{"formula": "hexagonal Ti", "sg": "P63/mmc", "case": "N at a vacancy trap site, vacancies in thermal equilibrium, N2 partial pressure of 1 bar, neglecting compound formation", "xc": "r2SCAN", "remark": "not checked against measurements; a site further from the vacancy may bind it more; beyond the dilute limit, so only a formal value", "log10 of the equilibrium concentration of dissolved N in atoms per host atom at 100 °C": 20.2, "log10 of the equilibrium concentration of dissolved N in atoms per host atom at 400 °C": 9.5, "log10 of the equilibrium concentration of dissolved N in atoms per host atom at 800 °C": 4.6}
{"formula": "amorphous oxide with a metal composition of In:Ga:Zn = 1:1:2", "case": "O atom (bonded to 2 Ga and 1 Zn; to 1 Ga and 2 Zn without the defect; 2.66 Å from the defect) at an O vacancy holding one H (charge -1; as H on metal; the missing O was bonded to 2 In and 2 Zn; nearest metals In at 1.7 Å, Zn at 1.9 Å, Zn at 2.0 Å, Zn at 2.6 Å and Zn at 3.3 Å)", "xc": "HSE06 on r2SCAN geometries", "remark": "such values missed their lab check; a learned potential made the glass; it may ionize in a larger cell; metals trap two of the electrons, and in HSE06 such forms are almost never as stable as charge +1; includes a lasting rearrangement of the glass; the sign means little, as η is near 1", "¹⁷O QCC (C_Q) [MHz]": 4.55}
{"formula": "isolated neutral Rb–Re atom pair", "case": "lowest state found, referenced to the free atoms", "xc": "scalar-relativistic MP2", "remark": "not checked against measurements", "pair interaction energy at an interatomic distance of 0.6 Å [eV]": 1704.2, "pair interaction energy at an interatomic distance of 0.7 Å [eV]": 968.2, "pair interaction energy at an interatomic distance of 0.8 Å [eV]": 583.2, "pair interaction energy at an interatomic distance of 0.9 Å [eV]": 361.7, "pair interaction energy at an interatomic distance of 1 Å [eV]": 227.9}
{"formula": "amorphous SiO2 with a methylated surface, used as a model of SiOCH, having 2.8 Si-CH3 and 1.4 OH per square nanometer", "case": "reaction O-H* + Ru(EtCp)2 → O-Ru(EtCp)* + EtCpH (Ru(EtCp)2 = bis(ethylcyclopentadienyl)ruthenium) at a full inhibitor layer of hexamethyldisilazane (bound by SiMe3(NHSiMe3) + H* → SiC3H9* + SiC3H11N; 0.7 per nm²), lateral cell area 1.45 nm², under 10 Pa of gas", "xc": "transition-state theory on HSE06-D3(BJ)//r2SCAN+rVV10", "remark": "not checked against measurements; one patch of a glass that a learned potential made; the slab may have a lower form; with estimated vibrations", "activation energy for reaction out of the adsorbed state from the Arrhenius equation at 250 °C [eV]": 2.55, "log10 of the rate constant from the adsorbed state in s⁻¹ at 250 °C": -11.4, "log10(k_rev/s⁻¹) at 250 °C": 7.8, "Arrhenius activation energy for desorption of the gaseous product at 250 °C [eV]": 1.31, "base-10 logarithm of the product desorption rate constant in s⁻¹ at 250 °C": 6.6, "log10 of the reactive sticking probability at 250 °C": -23.9}
{"formula": "interstitial O in amorphous InGaZnO4 (cooled at 270 K/ps)", "case": "at a site where it rests at charge 0 as a peroxide ion, with O bonded to Ga at 2.10 Å, In at 2.19 Å, Ga at 2.28 Å, and O bonded to In at 2.22 Å, In at 2.24 Å", "xc": "HISS", "remark": "a learned potential made the glass; not checked against measurements, and a related check on crystals missed; a single hole may be bound too weakly; one site in one model; includes a lasting rearrangement of the glass", "effective correlation energy U [eV]": -0.54}
{"formula": "monoclinic ZrO2", "sg": "P21/c", "case": "substitutional As impurity at the O site, charge -1, on the O site with 3 Zr at 2.05 to 2.16 Å, atom: As with 5 Zr at 2.46 to 3.08 Å and 8 O at 2.75 to 3.11 Å, part of the defect", "xc": "r2SCAN ΔSCF", "remark": "such values missed their lab check", "As 3d core-level shift with respect to As_Zr in the +1 charge state [eV]": -6.31, "initial-state term of ΔEB(As 3d) (reference: As on the Zr site, defect charge +1) [eV]": -6.04, "final-state component of the As 3d CLS (vs. As_Zr with q = +1) [eV]": -0.27}
{"formula": "the gas-phase reaction Ru(MeCp)(dmpd) + NH3 → Ru(dmpd)(NH2) + MeCpH", "case": "dmpd: 2,4-dimethylpentadienyl", "xc": "CCSD(T)//PBE0-D3(BJ)", "remark": "not checked against measurements; the saddle lies below the separated products; the barrier from the reactants' complex may be much higher", "ΔH‡ (298 K), one step, relative to separated reactants [kJ mol⁻¹]": 196.9}
{"formula": "TiO2 (rutile)", "case": "coherently strained (111) film, biaxial ε∥ = -2%, C2/m symmetry", "xc": "r2SCAN+rVV10", "remark": "not checked against measurements", "O character of the VBM": 0.98, "Ti-projected weight of the conduction band edge": 0.96}
{"formula": "zinc-blende GeSi", "case": "substitutional Ir impurity at the Ge site", "xc": "r2SCAN with HSE06 band edges", "remark": "unreliable, as a larger cell changes the relaxation energy greatly", "mean phonon energy ħω for electron capture at q = +1 [meV]": 32}
{"formula": "Ru(0001) + (2×2)-O_hcp at θ = 1/4", "case": "reaction Hf(NMe2)4 → Hf(NMe2)3* + NMe2* (Hf(NMe2)4 = tetrakis(dimethylamido)hafnium), lateral cell area 1.01 nm², under 10 Pa of gas", "xc": "transition-state theory on optB88-vdW//r2SCAN+rVV10", "remark": "r2SCAN+rVV10 missed its lab check on sticking probabilities; crowded by its periodic images; the saddle may be that of another motion", "log10 of the rate constant from the adsorbed state in s⁻¹ at 250 °C": 9.8}
{"formula": "C at the Cu(111)/Ta-terminated rock-salt TaN(111) coincidence interface", "case": "1 solute per 0.72 nm², 13:9 surface unit cell match, twist angle 13.9°, TaN strain -2.3% and -2.3%", "xc": "r2SCAN", "remark": "this method missed its lab check; an idealized interface, with no sites tried inside the TaN; the partner has distorted; the conductor would break within itself first", "Rice-Wang ΔW_sep per solute, solute retained on the cleaved TaN surface (< 0 embrittling) [eV]": -1.38, "shift in the work of separation per unit interface area due to segregation, for cleavage leaving the solute on TaN [J/m²]": -0.31}
{"formula": "gas-phase reaction SiBr4 + NH3 → SiBr3(NH2) + HBr", "xc": "transition-state theory on ωB97M-V//PBE0-D3(BJ)", "remark": "not checked against measurements; the barrier from the reactants' complex may be much higher", "common logarithm of the pseudo-unimolecular rate constant in s⁻¹ at 200 °C with the co-reactant at 100 Pa": -3.7, "common logarithm of the pseudo-unimolecular rate constant in s⁻¹ at 300 °C with the co-reactant at 100 Pa": -2.6, "common logarithm of the pseudo-unimolecular rate constant in s⁻¹ at 400 °C with the co-reactant at 100 Pa": -1.8}
{"formula": "amorphous In-Ga-Zn oxide (In:Ga:Zn = 2:1:1)", "case": "O atom (bonded to 2 In and 1 Ga; 3.98 Å from the defect) at interstitial H (charge -1; as a hydroxyl; nearest metals Ga at 2.4 Å, Zn at 2.5 Å, In at 2.6 Å, Zn at 2.7 Å and Ga at 3.1 Å)", "xc": "HSE06 on r2SCAN geometries", "remark": "such values missed their lab check; a learned potential made the glass; metals trap two of the electrons, and in HSE06 such forms are almost never as stable as charge +1; includes a lasting rearrangement of the glass", "¹⁷O QCC (C_Q) [MHz]": 4.83}
{"formula": "amorphous Al2O3 film surface with an areal OH density of 7.2/nm²", "case": "1,3-diisopropylimidazol-2-ylidene adsorbed, lateral cell area 2.22 nm², under 10 Pa of gas", "xc": "transition-state theory on optB88-vdW//r2SCAN+rVV10", "remark": "not checked against measurements; one patch of a glass that a learned potential made; the slab has a lower form", "log10 of the equilibrium fractional coverage by the intact molecule at 250 °C, ignoring reactions": 0.0}
{"formula": "gas-phase reaction GaCl2(NEtMe) → GaCl2(NHMe) + C2H4", "xc": "PBE0-D3(BJ)", "remark": "not checked against measurements", "reaction enthalpy ΔHr at T = 298 K [kJ mol⁻¹]": 93.2, "ΔS(298 K, 1 bar) for the reaction [J/(mol K)]": 163}
{"formula": "O loss from adsorbed HCHO to give CH2* and O* on β-Mo2N(001) with Mo/N termination", "xc": "optB88-vdW//rev-vdW-DF2", "remark": "the same calculation in rev-vdW-DF2 missed its lab check", "reaction barrier measured from the adsorbed reactant [eV]": 0.97, "ETS relative to the gas-phase reactant [eV]": -1.31}